Simulation summary

compound & space group & theory & CIELAB lightness L* & colour parameter a* & CIELAB b* (+ yellow, − blue) & chroma C* \\
\hline
tetragonal La2Ir4CuP3 & P-4m2 & r2SCAN & 76 & 0.00 & 3 & 3 \\
Pd8Sb2S & C2/m & r2SCAN & 75 & 1 & 3 & 4 \\
rock-salt LaTe & - & r²SCAN+rVV10 & 54 & 10 & 21 & 23 \\
tetragonal Sc2ZrIr9 & P4/mmm & r2SCAN & 82 & -2 & 11 & 12 \\
La2RhGa3 & Fmmm & r2SCAN & 72 & 4 & -4 & 5 \\
hexagonal Ca3Au5 & P-62m & r2SCAN & 79 & -2 & 2 & 2 \\
SrMg2Cu2 & C2/m & r2SCAN & 88 & -1 & 11 & 11 \\
monoclinic Sc6CO5 & C2/m & r2SCAN & 89 & -7 & 41 & 42 \\
orthorhombic NbPd6Ag5 & Cmmm & r2SCAN & 85 & -3 & 2 & 3 \\
rhombohedral CuGaSn & R-3m & r2SCAN & 92 & 0.00 & 0.00 & 0.00 \\
orthorhombic NbPdPt & Pmmm & r2SCAN & 78 & 1 & 0.00 & 1 \\
orthorhombic ordered In0.25Ga0.5Al0.25 & Pmmm & r2SCAN & 95 & 0.00 & 0.00 & 0.00 \\
monoclinic Ir3Ge4 & C2/m & r2SCAN & 73 & -2 & 0.00 & 2 \\
monoclinic Sr3Pd4Zn2 & C2/m & r2SCAN & 75 & 1 & 6 & 6 \\
orthorhombic RbCuTiSe2S & Cmcm & r2SCAN & 63 & 9 & 11 & 14 \\
trigonal La3Ga5TaO14 & P321 & r2SCAN & 34 & -1 & -7 & 7 \\